Simulation summary

According to DFT (PBE), TiNb2MoC2 in Cm has a computed band gap of 0.0 eV.